amorphous ternary oxide containing gallium and zinc in a mole ratio of 1 to 5, Zn atom (neighbours O at 1.88, 1.89 and 1.94 Å; nearest metal Zn at 2.80 Å; 2.35 Å from the defect) at an O vacancy (charge +2; the missing O was bonded to 1 Ga and 3 Zn; nearest metals Zn at 1.8 Å, Zn at 2.1 Å, Zn at 2.3 Å, Ga at 2.5 Å and Zn at 3.2 Å) by LAK ΔSCF on r²SCAN geometries (remark: not checked against measurements; a learned potential made the glass; without the cell's charged background, about 0.2 eV higher per unit of positive charge) => Zn 2p chemical shift in binding energy, referenced to the average of all Zn sites in the defect-free film 0.92 eV